- NaMgLaAg (space group F-43m, no. 216): PBEsol elastic modulus C<sub>44</sub> 17.90 GPa, polarization-averaged intraband plasma energy 3.752 eV, direction-averaged resistivity scaling figure of merit (ρ<sub>0λ</sub>) 13.40 10⁻¹⁶ Ω m², Poisson's ratio from the Hill-averaged bulk and shear moduli 0.372, longitudinal acoustic velocity (polycrystalline average) 3.215 km/s, shear sound speed (polycrystalline) 1.449 km/s
- BaSrCa<sub>2</sub>Bi<sub>2</sub>O (space group I4mm, no. 107): MACE-MPA-0 (machine-learned potential) elastic modulus C<sub>44</sub> 22.19 GPa, Poisson's ratio from the Hill-averaged bulk and shear moduli 0.222, longitudinal acoustic velocity (polycrystalline average) 3.604 km/s, shear sound speed (polycrystalline) 2.154 km/s, elastic Debye temperature θ<sub>D</sub> 226.8 K
- Sr<sub>2</sub>OsO<sub>6</sub> (space group P-3, no. 147): SevenNet-l3i5+D3(BJ) (machine-learned potential) elastic modulus C<sub>44</sub> 22.72 GPa, Poisson's ratio from the Hill-averaged bulk and shear moduli 0.337, longitudinal acoustic velocity (polycrystalline average) 4.480 km/s, shear sound speed (polycrystalline) 2.221 km/s, elastic Debye temperature θ<sub>D</sub> 315.7 K
- Nb<sub>4</sub>InB<sub>2</sub>P (space group P-6m2, no. 187): MACE-MPA-0 (machine-learned potential) elastic modulus C<sub>44</sub> 116.0 GPa, Poisson's ratio from the Hill-averaged bulk and shear moduli 0.263, longitudinal acoustic velocity (polycrystalline average) 6.476 km/s, shear sound speed (polycrystalline) 3.672 km/s, elastic Debye temperature θ<sub>D</sub> 490.4 K
- Sn<sub>3</sub>WS<sub>2</sub>Se<sub>3</sub> (space group P3m1, no. 156): rVV10 elastic modulus C<sub>44</sub> 8.82 GPa, Poisson's ratio from the Hill-averaged bulk and shear moduli 0.300
- WCu<sub>2</sub>Al (space group P4mm, no. 99): EAM (force field) elastic modulus C<sub>44</sub> 61.37 GPa, Poisson's ratio from the Hill-averaged bulk and shear moduli 0.334, longitudinal acoustic velocity (polycrystalline average) 4.152 km/s, shear sound speed (polycrystalline) 2.071 km/s, elastic Debye temperature θ<sub>D</sub> 282.8 K
- NiInGe (space group F-43m, no. 216): optPBE-vdW elastic modulus C<sub>44</sub> 21.12 GPa, polarization-averaged intraband plasma energy 6.394 eV, direction-averaged resistivity scaling figure of merit (ρ<sub>0λ</sub>) 11.12 10⁻¹⁶ Ω m², Poisson's ratio from the Hill-averaged bulk and shear moduli 0.358, longitudinal acoustic velocity (polycrystalline average) 3.994 km/s, shear sound speed (polycrystalline) 1.877 km/s
- Rb3K2AgSb2 (space group R-3m): PBEsol elastic modulus C<sub>44</sub> 3.73 GPa, Poisson's ratio from the Hill-averaged bulk and shear moduli 0.299, longitudinal acoustic velocity (polycrystalline average) 2.618 km/s, shear sound speed (polycrystalline) 1.401 km/s, elastic Debye temperature θ<sub>D</sub> 138.4 K
- Pb<sub>3</sub>ZnS<sub>4</sub> (space group P4/mmm, no. 123): PET-OMat-S (machine-learned potential) elastic modulus C<sub>44</sub> 11.72 GPa, Poisson's ratio from the Hill-averaged bulk and shear moduli 0.289, longitudinal acoustic velocity (polycrystalline average) 3.313 km/s, shear sound speed (polycrystalline) 1.805 km/s, elastic Debye temperature θ<sub>D</sub> 204.5 K
- SrNiAuZn (space group R3m, no. 160): MACE-MPA-0 (machine-learned potential) elastic modulus C<sub>44</sub> 13.95 GPa, Poisson's ratio from the Hill-averaged bulk and shear moduli 0.299, longitudinal acoustic velocity (polycrystalline average) 3.281 km/s, shear sound speed (polycrystalline) 1.756 km/s, elastic Debye temperature θ<sub>D</sub> 207.2 K
- CuNbAl<sub>2</sub> (space group P4/mmm, no. 123): PET-OMAD-S (machine-learned potential) elastic modulus C<sub>44</sub> 88.80 GPa, Poisson's ratio from the Hill-averaged bulk and shear moduli 0.241, longitudinal acoustic velocity (polycrystalline average) 6.368 km/s, shear sound speed (polycrystalline) 3.717 km/s, elastic Debye temperature θ<sub>D</sub> 501.7 K
- CuAg4In3 (space group P-6m2): PET-OMat-S (machine-learned potential) elastic modulus C<sub>44</sub> 5.34 GPa, Poisson's ratio from the Hill-averaged bulk and shear moduli 0.414, longitudinal acoustic velocity (polycrystalline average) 2.947 km/s, shear sound speed (polycrystalline) 1.127 km/s, elastic Debye temperature θ<sub>D</sub> 139.1 K